Q: What does LAK on r²SCAN geometries give for a Ga atom (bonded to 5 O; 3.69 Å from the defect) at an O vacancy (charge 0; the missing O was bonded to 3 In and 1 Ga; nearest metals In at 1.5 Å, In at 2.1 Å, Ga at 2.5 Å, In at 2.8 Å and Ga at 3.5 Å) in InGaZnO4 in the amorphous phase (remark: such values missed their lab check; a learned potential made the glass)?
A: The ⁷¹Ga quadrupolar coupling constant C_Q is -16.7 MHz.